Neutral Ni on the Mn site (next to 4 Mn, 4 Ni and 4 Pt) in Mn3Fe3Pt2Ni4 (space group P2/m) (36-atom cell, from the pure elements) was studied in DFT-r2SCAN (remark: doubtful: it includes the strain energy of another functional's geometry), where its formation enthalpy equals -0.2 eV. A neutral O vacancy (site 2 of 6) in CsP2H3O6 (space group P-1) (24-atom cell, from the pure elements) was studied in DFT-r2SCAN, where its formation enthalpy equals 3.6 eV.